First-principles data

formula; symmetry; theory; result
Cd2YbP2; P-3m1; r2SCAN; V/N 22 A^3/atom
Al(SeO3)Br·6H2O; R3; HSE06; theoretical smallest valence-to-conduction band separation at the same k-point 6.77 eV
2H-MnBaO3; P63/mmc; r²SCAN+U; heat of formation -2.5 eV/atom
PbSm3C; Pm-3m; r2SCAN; "mass per unit volume 8.71 g/cm^3; formation energy ΔE_cp relative to the most competing phases -75 meV/atom; total DOS at the Fermi energy 0.40 per eV per atom"